We ran DFT-PBEsol on orthorhombic NpPt intermetallic (Cmcm) ((001) in-plane biaxial strain of +3%, no out-of-plane cell relaxation) and found that its mean density of states in a window of roughly ±0.2 eV centred on E_F is 4.184 states/eV per atom, its average electron speed at the Fermi level is 0.933 10⁵ m/s, its spin polarization around the Fermi energy is 85.96 %, its largest atomic spin magnetic moment is 3.478 μ_B, its E(ε) − E(0) is 32.03 meV atom⁻¹ and its mean in-plane normal stress in the tension-positive convention is 7.070 GPa. When trigonal titanium tin tantalum selenide TiSnTaSe6 (P3m1) is calculated with rVV10, the elastic stiffness constant C33 is 45.04 GPa, the elastic stiffness constant C44 is 10.43 GPa and the Poisson's ratio ν_H in the Hill approximation is 0.266. When orthorhombic Hg2Mg2S3Se (Cmm2) is calculated with MACE-MPA-0 (machine-learned potential), the ΔH_f is -0.8 eV atom⁻¹. When hexagonal W3NbSe6Te2 (P-6m2) (+1.6% strain applied along the [1-100] axis) is calculated with DFT (LDA), the mean density of states in a window of roughly ±0.4 eV centred on E_F is 0.255 states/eV per atom. We ran r2SCAN+rVV10 on Pd3PtNi6 (Cm) (Cm order with 36% unlike pairs) and found that its calculated bandgap is 0.0 eV. When trigonal ZrSiC2 (P3m1) is calculated with DFT-PBEsol, the electron effective mass is 0.29 m0. We ran HSE06+D3 on tetragonal carbon disulfide (P4_2/mnm) (at p = 1.5 GPa) and found that its volume is 24 A^3/atom. We ran MS-PBEl on orthorhombic lutetium hafnium nitride Lu3HfN4 (Cmmm) (fixed Y3HfN4 cell) and found that its calculated bandgap is 0.0 eV. When trigonal BiTeF (P3m1) is calculated with TASK, the directionally averaged hole effective mass (harmonic mean) is 0.521 m0 and the median photon energy hν for optical transitions is 4.481 eV. When ScRhAuSn (I-4m2) is calculated with DFT (LDA), the mean density of states in a window of roughly ±0.2 eV centred on E_F is 0.620 states/eV per atom and the average electron speed at the Fermi level is 3.595 10⁵ m/s. We ran DFT-PBEsol on B2 MnRh and found that its elastic stiffness constant C12 is 164.2 GPa, its elastic stiffness constant C44 is 124.7 GPa, its largest atomic spin magnetic moment is 3.312 μ_B, its Poisson's ratio ν_H in the Hill approximation is 0.301, its v_L (polycrystal) is 5.846 km s⁻¹ and its polycrystalline shear wave velocity is 3.122 km s⁻¹. Experimentally, MnRh (tetragonal CuAu (L1_0) type, P4/mmm) has an ordered moment of 2.3 μB (for Mn, 77 K, neutron diffraction). When HgSbAs (P3m1) is calculated with SevenNet-0 (machine-learned potential) (remark: doubtful: it includes the strain energy of another functional's geometry), the ΔH_f is 0.1 eV atom⁻¹.